{"compound": "gaseous BF3(OH2)", "system": "name: aquatrifluoroboron", "method": "binary-encounter-Bethe (BEB) theory on G0W0 levels//ωB97X-D3(BJ)", "remark": "not checked against measurements", "electron-impact total ionization cross section (TICS) at 15 eV [Å²]": 0.0214, "electron-impact total ionization cross section (TICS) at 20 eV [Å²]": 0.920, "electron-impact total ionization cross section (TICS) at 30 eV [Å²]": 3.19, "electron-impact total ionization cross section (TICS) at 50 eV [Å²]": 5.73, "electron-impact total ionization cross section (TICS) at 70 eV [Å²]": 6.83, "electron-impact total ionization cross section (TICS) at 100 eV [Å²]": 7.34}